{"formula": "AlLuZnSe4", "sg": "I-4", "case": "at a pressure of 4 GPa", "xc": "r2SCAN", "optical absorption threshold at 10 per micron [eV]": 3.001, "R(589 nm) [%]": 26.99, "optical constant n at 589 nm": 3.162, "k (589 nm)": 0.000, "optical constant n at 193 nm": 2.196, "k (193 nm)": 2.262}
{"formula": "Ni2In-type SrF2", "case": "at a pressure of 6 GPa", "xc": "PBEsol", "optical absorption threshold at 10 per micron [eV]": 7.641, "R(589 nm) [%]": 6.117, "optical constant n at 589 nm": 1.657, "k (589 nm)": 0.000, "optical constant n at 193 nm": 1.851, "k (193 nm)": 0.002, "measured": "SrF2 (Fm-3m) at ambient pressure: refractive index = 1.438 (at 538 nm)"}
{"formula": "ZnPb5S3Te3", "sg": "P3m1", "xc": "HSE06", "optical absorption threshold at 10 per micron [eV]": 1.851, "R(589 nm) [%]": 48.08, "optical constant n at 589 nm": 5.321, "k (589 nm)": 1.021, "optical constant n at 193 nm": 1.195, "k (193 nm)": 1.852}
{"formula": "SiCl4", "sg": "I-43m", "case": "on the lattice of SiBr4", "xc": "M06-2X", "optical absorption threshold at 10 per micron [eV]": 11.35, "R(589 nm) [%]": 2.841, "optical constant n at 589 nm": 1.405, "k (589 nm)": 0.000, "optical constant n at 193 nm": 1.474, "k (193 nm)": 0.000}